Computed values

Calculations on orthorhombic Co3MnO8 (Cmmm) with r2SCAN meta-GGA yield a cell volume per atom of 8.7 Å3/atom.
With r²SCAN+U, we obtain for orthorhombic MnFe2IrO6 (Ibca) a cell volume per atom of 10.7 Å3/atom.
With r2SCAN meta-GGA, we obtain for AlF (P3) a cell volume per atom of 13.0 Å3/atom.
Calculations on cubic NaBa2IrO6 (Fm-3m) with r2SCAN meta-GGA yield a cell volume per atom of 14.2 Å3/atom.